* monoclinic Cd₄Pt₃ (C2/m): optB86b-vdW electronic density of states at the Fermi level N(EF) 0.417 states/eV per atom